Calculated properties

rock salt ZnO with Mg on 25% of the cation sites, stress-free, one quasi-random Zn36Mg12O48 cell
functional: HSE06 on r2SCAN+rVV10 geometries
remark: not checked against measurements
VBO vs. wurtzite phase, anion-site alignment: 0.28 eV
E_CBM − E_CBM(wurtzite), aligned at the anions: 0.50 eV

bare RuAl(110), Co atom (in C10H8Co; bonded to 10 C, and to Ru of the surface) of reacted CoCp2 (split into C10H8Co (on Ru) and 2 × H (on Ru)), coverage 1.00 per nm²
functional: RPBE ΔSCF on r2SCAN+rVV10 geometries
remark: its lab check passed, but had no case like this; its calibration, in a metal, may not carry over; other products may be lower; less sure for a transition metal in a compound
Co 2p3/2 core-level binding energy (CLBE, Fermi-level reference, aligned to one measured peak): 779.29 eV

an antiparallel bilayer of PtSe2 midway between AbC AcB and AbC BaC stacking, at -4% biaxial strain, sites lettered from the bottom, anions in capitals
functional: DFT-LDA
remark: not checked against measurements
E_tot − E_tot(AbC AcB stacking): 28.35 meV per unit cell
van der Waals gap (distance between facing atomic planes): 2.976 Å

single tungsten atom supported on bare α-Al2O3(0001)
functional: rev-vdW-DF2
remark: the same calculation in r2SCAN+rVV10 missed its lab check on metal adatoms
energy of adsorption from the free atom (negative for stable adsorption): -2.529 eV

amorphous In-Ga-Zn oxide (In:Ga:Zn = 2:1:2), O atom (bonded to 1 In, 1 Ga and 1 Zn; 3.50 Å from the defect) at an O vacancy (charge 0; the missing O was bonded to 2 In and 2 Zn; nearest metals In at 2.0 Å, In at 2.2 Å, Zn at 2.6 Å, Zn at 3.1 Å and In at 3.7 Å)
functional: r2SCAN meta-GGA
remark: such values missed their lab check; a learned potential made the glass; it may ionize in a larger cell
nuclear quadrupole coupling constant C_Q of ¹⁷O: 4.14 MHz
ηQ: 0.35

metal stack of fcc Rh(111), 4 atomic planes of hexagonal close-packed Ti(0001), and fcc Rh(111), stack listed bottom to top, 16:13:16 surface unit cells, maximum strain 1%, twist between close-packed rows of successive crystals 14° then 14°, leads aligned
functional: r2SCAN meta-GGA
remark: an idealized interface
interlayer distance between the lower Rh and Ti: 2.10 Å
minimum Rh-Ti distance between the bottom Rh layer and the Ti layer: 2.28 Å

gaseous Se(NH2)⁺, singlet, cation of: amidoselenium
functional: ωB97X-D3(BJ)
harmonic frequency ω_1 (of 6 modes, lowest first): 797 cm⁻¹
harmonic frequency ω_2 (of 6 modes, lowest first): 922 cm⁻¹
harmonic frequency ω_3 (of 6 modes, lowest first): 978 cm⁻¹
harmonic frequency ω_4 (of 6 modes, lowest first): 1609 cm⁻¹
harmonic frequency ω_5 (of 6 modes, lowest first): 3467 cm⁻¹
harmonic frequency ω_6 (of 6 modes, lowest first): 3583 cm⁻¹

NbOCl⁺ + Cl + 2e⁻ channel in electron ionization of gaseous NbOCl2
functional: CCSD(T)//ωB97X-D3(BJ)
remark: not checked against measurements; some of this molecule's thresholds have a large triples correction
thermodynamic energy threshold E_thr at 0 K: 12.74 eV

amorphous InGaZnO4 quenched at 3 K/ps, O atom (bonded to 2 In, 1 Ga and 1 Zn; 3.16 Å from the defect) at an O vacancy (charge 0; the missing O was bonded to 3 In; nearest metals In at 1.7 Å, In at 2.1 Å, In at 2.4 Å, Ga at 2.9 Å and Ga at 3.5 Å)
functional: r2SCAN meta-GGA
remark: not checked against measurements; a learned potential made the glass; with the core hole its sign may differ
initial-state O 1s core-level shift (CLS) from the mean O binding energy in the defect-free film: 0.25 eV
O 1s binding energy shift without final-state effects, relative to the same atom in the absence of the defect: 0.04 eV

2H-WS2, yttrium at the tungsten position
functional: r2SCAN+rVV10 with HSE06 band edges
remark: less sure for a partly filled d or f shell; the carriers may be the host's own; this method missed its lab check
(0/−) thermodynamic transition level above the valence band edge: 0.14 eV
(0/−) thermodynamic transition level below the conduction band edge: 1.44 eV
(−/2−) thermodynamic transition level above the valence band edge: 0.98 eV
(−/2−) thermodynamic transition level below the conduction band edge: 0.60 eV

gaseous GeH3(tBu), name: (tert-butyl)germane
functional: B2GP-PLYP-D3(BJ)//ωB97X-D3(BJ)
remark: not checked against measurements
vertical IP: 9.71 eV
IE_ad: 8.69 eV

loss of one H atom from adsorbed SiHI2 to the surface, forming SiI2* and H*, on Si-terminated TiSi2 (C54) (111)
functional: optB88-vdW//rev-vdW-DF2
remark: not checked against measurements
reaction energy E_rxn, non-interacting separate adsorbates: -0.06 eV